Crystal  Symmetry  Case  Theory  Remark  Result
monoclinic Sn4AsSeS2  P2/m  -  HSE12  -  density of electronic states g(E) within roughly 0.4 eV on either side of the Fermi level 0.293 states/eV per atom
Mo3VS5Se3  P3m1  neutral Mo vacancy (site 3 of 3), 36-atom cell  r2SCAN  -  density of electronic states g(E) within roughly 0.4 eV on either side of the Fermi level 0.245 states/eV per atom; spin polarization near EF -11.69 %; M_tot per cell 2.971 Bohr magnetons; largest local magnetic moment (spin contribution) 0.986 Bohr magnetons
tetragonal YScCu  P4/nmm  neutral antisite yttrium on the scandium sublattice, 24-atom cell  BLYP  -  density of electronic states g(E) within roughly 0.4 eV on either side of the Fermi level 1.130 states/eV per atom
C15 ZrMo2  -  neutral missing zirconium atom, 24-atom cell  PBEsol  -  density of electronic states g(E) within roughly 0.4 eV on either side of the Fermi level 0.848 states/eV per atom
trigonal Pt4S3Te5  P3m1  -  rVV10  -  density of electronic states g(E) within roughly 0.4 eV on either side of the Fermi level 0.392 states/eV per atom
cubic TiCo  Pm-3m  -  PBEsol  -  density of electronic states g(E) within roughly 0.4 eV on either side of the Fermi level 1.133 states/eV per atom; spin polarization near EF 11.84 %; largest local magnetic moment (spin contribution) 0.768 Bohr magnetons
tetragonal PdTeI  P42/mmc  -  r2SCAN  doubtful  density of electronic states g(E) within roughly 0.4 eV on either side of the Fermi level 0.355 states/eV per atom
orthorhombic BaInP  Pnma  substitutional antimony on the phosphorus site, 1 in 8  HSE06  -  density of electronic states g(E) within roughly 0.4 eV on either side of the Fermi level 0.136 states/eV per atom